CdZnSe2 (P-4m2) / PET-OMat-S (machine-learned potential) / cell volume per atom: 26.6 A^3/atom